[r²SCAN] cubic K-Rh-In compound KRhIn3 in Pm-3m: density = 5.81 g/cm³, energy above competing phases = 43 meV/atom, cohesive energy = 3.03 eV/atom, states at Fermi level = 0.53 per eV per atom
[r²SCAN] cubic TaO3 (tantalum trioxide) in Pm-3m: density = 6.28 g/cm³, cohesive energy = 6.52 eV/atom, states at Fermi level = 0.394 per eV per atom
[r²SCAN] B2 AuCd in Pm-3m: density = 13.65 g/cm³, energy above competing phases = 5 meV/atom, cohesive energy = 2.46 eV/atom, states at Fermi level = 0.24 per eV per atom; vs experiment: AuCd (trigonal, P31m): density 14.02 g/cm³ (298 K, X-ray density, X-ray diffraction)
[r²SCAN] orthorhombic NdPS in Pnma: density = 5.20 g/cm³, energy above competing phases = -61 meV/atom
[r²SCAN] trigonal yttrium copper selenide (YCuSe2) in P3m1: density = 5.59 g/cm³, energy above competing phases = 12 meV/atom, cohesive energy = 4.70 eV/atom; vs experiment: YCuSe2 (trigonal, P-3): density 5.57 g/cm³ (X-ray)
[r²SCAN] SmThMg2 in Fm-3m: density = 6.31 g/cm³, energy above competing phases = 80 meV/atom, states at Fermi level = 0.94 per eV per atom
[GGA-PBE] KAu4Sn2 in I4/mcm: density = 10.25 g/cm³, energy above competing phases = 16 meV/atom, cohesive energy = 3.02 eV/atom, states at Fermi level = 0.33 per eV per atom
[r²SCAN] cubic Tb-Mg-Ni compound TbMgNi4 in F-43m: density = 8.33 g/cm³, energy above competing phases = -41 meV/atom, states at Fermi level = 0.57 per eV per atom